Computed values

| crystal | space group | case | method | remark | result |
|---|---|---|---|---|---|
| Gd2MoO6 | C2/c | - | a search for hops corrected in HSE06 (with a learned potential, which alone relaxed some or all structures) | here with no correction for the supercell's size | HSE06 migration barrier of interstitial Cu along the lowest-energy path 1.181 eV |
| tetragonal Cu2InBSe4 | I-4 | - | HSE | - | volume per atom 20.8 Å³/atom |
| cubic MgRu2Sb | Fm-3m | - | GGA-PBEsol | - | bulk modulus K 189 GPa |
| rhombohedral Sc2Fe3Au | R-3m | - | r²SCAN | - | density 7.94 g/cm³; formation energy with respect to competing phases 111 meV per atom; E_coh 4.50 eV per atom; D(EF) 0.92 per eV per atom |
| MgSi24O48 | P1 | no spin | r²SCAN | - | ΔHf -2.94 eV per atom |
| monoclinic NiRhGa | C2/m | - | r²SCAN | - | largest atom-resolved magnetic moment 0.77 μB; net magnetization 0.19 T; spin polarization ratio at the Fermi energy (absolute value) 31 %; energy advantage of parallel spin alignment over the best alternative arrangement 26 meV per magnetic atom |
| tetragonal BaLaCuO2(BO3) | P4bm | (001) surface plane | r²SCAN | may be polar | γ_surf 0.92 J m⁻² |
| tetragonal HfBeBi | P4/nmm | - | r2SCAN+rVV10 | the magnetic order is undecided | largest atom-resolved magnetic moment 0.15 μB; net magnetization 0.06 T; spin polarization ratio at the Fermi energy (absolute value) 15 %; energy advantage of parallel spin alignment over the best alternative arrangement 0.0 meV per magnetic atom |
| Hf2B3 | Cmcm | (010) surface | the study of adsorption in HSE06 (starting from r2SCAN's structures) | - | hybrid-DFT (HSE06) adsorption energy for *H -1.086 eV; ΔE_ads(CO) at the HSE06 level -4.02 eV; ΔE_ads(H) − ΔE_ads(CO) (HSE06) 2.93 eV |
| BiAl2S4 | P4/nnc | - | r2SCAN+rVV10 | - | hole polaron level depth (ε_pol − E_VBM) 0.97 eV; hole self-trapping energy 0.32 eV |
| (02-21)-oriented trigonal Co2Ga2Ge surface | P-3m1 | nonmagnetic calculation | r²SCAN | - | vacuum work function 4.63 eV |
| ErAl2Si2 | P-3m1 | - | r²SCAN | - | bulk modulus K 86 GPa |